First-principles data

1. rhombohedral W<sub>4</sub>SeS<sub>7</sub> (R3m), (0001) in-plane biaxial strain of -1%: SevenNet-l3i5+D3(BJ) (machine-learned potential) energy relative to the unstrained cell 2.994 meV/atom, mean in-plane stress, positive in tension -2.789 GPa
2. LaYO3 (P3m1), +2.4% uniaxial strain along [1-100], other dimensions held: SevenNet-0 (machine-learned potential) energy relative to the unstrained cell 4.977 meV/atom, uniaxial stress, positive in tension 4.189 GPa
3. MgBrI (P3m1), -0.8% uniaxial strain along [11-20]: DFT-LDA energy relative to the unstrained cell 0.334 meV/atom, uniaxial stress, positive in tension -0.420 GPa
4. rhombohedral Sn<sub>4</sub>S<sub>5</sub>Se<sub>3</sub> (R3m), uniaxial ε_[1-100] = -2.25%, ε<sub>⊥</sub> = 0: GGA-PBEsol energy relative to the unstrained cell 3.307 meV/atom, uniaxial stress, positive in tension -1.907 GPa
5. tetragonal In<sub>2</sub>GaBAs<sub>4</sub> (I-4), (100) in-plane biaxial strain of -2%: PET-OMat-S (machine-learned potential) energy relative to the unstrained cell 6.200 meV/atom, mean in-plane stress, positive in tension -2.179 GPa
6. orthorhombic InGa<sub>2</sub>N<sub>2</sub>Sb (Imm2), (001) in-plane biaxial strain of +2%: MACE-MPA-0 (machine-learned potential) energy relative to the unstrained cell 4.087 meV/atom, mean in-plane stress, positive in tension 1.761 GPa
7. orthorhombic SiGe<sub>7</sub> (Pmm2), (001) in-plane biaxial strain of +1%: MACE-MPA-0 (machine-learned potential) energy relative to the unstrained cell 2.341 meV/atom, mean in-plane stress, positive in tension 1.594 GPa
8. orthorhombic HfNiSi<sub>2</sub> (Pmn2<sub>1</sub>), +2.25% (001) biaxial strain, out-of-plane dimension fixed: PET-OMat-S (machine-learned potential) energy relative to the unstrained cell 15.02 meV/atom, mean in-plane stress, positive in tension 7.099 GPa
9. w-BN (P63mc), +2% uniaxial strain along [1-100]: GGA-PBEsol energy relative to the unstrained cell 6.654 meV/atom, uniaxial stress, positive in tension 17.77 GPa
10. tetragonal K<sub>2</sub>Zn<sub>6</sub>O<sub>7</sub> (P4<sub>2</sub>/mnm), +1.5% (100) biaxial strain, out-of-plane dimension fixed: GGA-PBEsol energy relative to the unstrained cell 1.797 meV/atom, mean in-plane stress, positive in tension 2.570 GPa
11. CuPt-ordered Ga<sub>2</sub>PAs, under uniaxial strain of +2% in the [11-20] direction: GFN1-xTB (tight binding) energy relative to the unstrained cell 2.493 meV/atom, uniaxial stress, positive in tension 1.702 GPa
12. tetragonal BaSrIrO<sub>4</sub> (I4mm), (001) in-plane biaxial strain of -3%: SevenNet-0 (machine-learned potential) energy relative to the unstrained cell 18.06 meV/atom, mean in-plane stress, positive in tension -7.114 GPa
13. tetragonal Zn<sub>3</sub>P<sub>2</sub>, uniaxial ε_[100] = +1.6%, ε<sub>⊥</sub> = 0: GGA-PBE energy relative to the unstrained cell 1.464 meV/atom, uniaxial stress, positive in tension 1.879 GPa
14. WMoS<sub>2</sub>Te<sub>2</sub>, 2D sheet, biaxial in-plane strain ε = +2%: GGA-PBEsol energy relative to the unstrained cell 11.26 meV/atom, mean in-plane stress, positive in tension 2.744 N/m
15. CoNiSi4 (P4/mmm), -1% biaxial strain in the (001) plane: PET-MAD-S 1.6 (machine-learned potential) energy relative to the unstrained cell 1.926 meV/atom, mean in-plane stress, positive in tension -2.477 GPa
16. tetragonal TaTe<sub>4</sub> (P4/mcc), (001) in-plane biaxial strain of -2.4%: GGA-PBE (remark: doubtful) energy relative to the unstrained cell 11.01 meV/atom
17. hexagonal Ga<sub>3</sub>V<sub>3</sub>N<sub>8</sub> (P-6), (0001) in-plane biaxial strain of -2%: PET-OMAD-S (machine-learned potential) energy relative to the unstrained cell 8.221 meV/atom, mean in-plane stress, positive in tension -5.134 GPa
18. trigonal AlGaN<sub>2</sub> (P3m1), uniaxial ε_[1-100] = -1.5%, ε<sub>⊥</sub> = 0: SevenNet-0 (machine-learned potential) energy relative to the unstrained cell 2.679 meV/atom, uniaxial stress, positive in tension -5.161 GPa
19. trigonal LaLuO<sub>3</sub> (P3m1), +2% (0001) biaxial strain, out-of-plane dimension fixed: r²SCAN energy relative to the unstrained cell 12.27 meV/atom, mean in-plane stress, positive in tension 6.968 GPa
20. AsSI (Pnma), +1% biaxial strain in the (001) plane: PET-OMat-S+D3(BJ) (machine-learned potential) energy relative to the unstrained cell 0.707 meV/atom, mean in-plane stress, positive in tension 0.395 GPa
21. tetragonal MgZnO<sub>2</sub> (P4/mmm), under uniaxial strain of -1.6% in the [110] direction: rigid-ion Morse (force field) energy relative to the unstrained cell 1.988 meV/atom, uniaxial stress, positive in tension -4.405 GPa
22. monoclinic HfSSe (P2/m), +2.25% (100) biaxial strain, out-of-plane dimension fixed: PET-OMat-S+D3(BJ) (machine-learned potential) energy relative to the unstrained cell 11.05 meV/atom, mean in-plane stress, positive in tension 3.273 GPa
23. Pd2Au3Ag (C2/m), +0.5% biaxial strain in the (001) plane: EAM (force field) energy relative to the unstrained cell 0.544 meV/atom, mean in-plane stress, positive in tension 1.065 GPa
24. monoclinic LuTa<sub>3</sub>O<sub>9</sub> (P2<sub>1</sub>/m), (100) in-plane biaxial strain of -1.5%: r²SCAN energy relative to the unstrained cell 6.102 meV/atom, mean in-plane stress, positive in tension -5.004 GPa